{"formula": "LaBi2O4Cl", "sg": "P4/mmm", "xc": "PBEsol+D3(BJ)", "remark": "doubtful", "harmonic average of the effective mass of holes over crystal directions [m0]": 0.969}
{"formula": "Ga5P2As3", "sg": "I-4m2", "case": "-2.4% equibiaxial strain in (001)", "xc": "DFT (PBE)", "harmonic average of the effective mass of holes over crystal directions [m0]": 0.159, "strain energy [meV per atom]": 10.16, "avg. in-plane stress (+ = tension) [GPa]": -3.045}